DFT results

PBE predicts that the point defect Ta_Nb (site 2 of 2) in NbMoN₂ [P3m1] (1 in 8) has a substitution energy of 0.2 eV.
LDA gives the point defect Sb_Se in ordered Cd₀.₅Hg₀.₅S₀.₅Se₀.₅ [P3m1] (1 in 9) a substitution energy of 1.9 eV.
LDA gives the point defect Se_S (site 2 of 4) in GeSb₂S₄ [R3m] (1 in 16) a substitution energy of 0.1 eV.
MACE-MPA-0 (machine-learned potential) predicts that In substituting for Si in SnSiO4 [Cmmm] (1 in 4) has a substitution energy of 3.7 eV.
PBEsol predicts that the point defect Pb_Sc in ScTiN₂ [P4/mmm] (1 in 8) has a substitution energy of 8.9 eV.
PBE gives the point defect In_Si (next to 4 Si) in Si₅C₃ [P-43m] (1 in 20) (remark: doubtful: it includes the strain energy of another functional's geometry) a substitution energy of 4.2 eV.
PBEsol predicts that the point defect Ge_Sb in Ga₂AlAs₂Sb [Pmn2₁] (1 in 4) (remark: doubtful) has a substitution energy of 0.5 eV.
r2SCAN gives Ge substituting for Al in ThAl2 [Fd-3m] (1 in 16) a substitution energy of 0.0 eV.
PBE gives the point defect Pb_Ta in ordered Nb₀.₅Ta₀.₅C [P4/mmm] (1 in 8) a substitution energy of 7.9 eV.
revTPSS predicts that Sb substituting for Mg (site 3 of 3) in MgZnO2 [Pm] (1 in 6) (remark: doubtful: it includes the strain energy of another functional's geometry) has a substitution energy of 5.3 eV.
PBE predicts that the point defect B_Be in BeGeAs₂ [R3m] (1 in 7) has a substitution energy of 1.2 eV.
MACE-MPA-0 (machine-learned potential) gives the point defect Ru_Ir in ThIr₃B₂ [P6/mmm] (1 in 18) a substitution energy of -0.1 eV.
PET-MAD-S 1.6 (machine-learned potential) predicts that Mg substituting for Cd in Nb2Cd3P4 [P-43m] (1 in 12) has a substitution energy of -0.9 eV.
rev-vdW-DF2 gives the point defect Sb_Sn in TaSnS₃Se [Pm] (1 in 4) a substitution energy of 0.3 eV.
PBE predicts that Hf substituting for Ti (site 2 of 2) in KLaTi2O6 [Cm] (1 in 6) (remark: doubtful) has a substitution energy of -1.1 eV.
r2SCAN predicts that the point defect S_N (next to 2 Ge and 1 Si) in ordered Ge₁.₅Si₁.₅N₄ [P-6] (1 in 16) (remark: doubtful: it includes the strain energy of another functional's geometry) has a substitution energy of 4.1 eV.
PBE predicts that the point defect Zn_Ga in ordered Ga₀.₅Al₀.₅N [R3m] (1 in 7) has a substitution energy of 2.5 eV.
r2SCAN gives the point defect N_B in Sc₃BIn [R-3m] (1 in 7) a substitution energy of -4.2 eV.
PBEsol gives the point defect Br_Cl in Cs₄ZnCl₆ [Im-3m] (1 in 18) a substitution energy of 0.3 eV.
PBEsol predicts that the point defect Ag_Ni in B2 NiMn [Pm-3m] (1 in 16) has a substitution energy of 1.3 eV.
PBEsol gives the point defect Ge_As (next to 4 Ga) in ordered In₀.₅Ga₀.₅P₀.₅As₀.₅ [R3m] (1 in 8) a substitution energy of 1.0 eV.
MACE-MPA-0 (machine-learned potential) gives In substituting for Zn in Ag6ZnSi [Pmm2] (1 in 4) a substitution energy of 0.1 eV.
SevenNet-0 (machine-learned potential) predicts that the point defect Mn_V in VWN₂ [Imm2] (1 in 8) has a substitution energy of 1.4 eV.
PBE predicts that the point defect Ga_Ge in SnGeSiN₄ [Imma] (1 in 4) has a substitution energy of 1.0 eV.